Mo on the Ge site in L12 Ni3Ge (1 in 8) was studied in DFT (PBEsol), where its density of states within about 0.4 eV of the Fermi level equals 0.626 states/eV per atom.

Within PBEsol+D3(BJ), InGaAlSb3 in Amm2 is found to have a density of states within about 0.4 eV of the Fermi level of 0.366 states/eV per atom.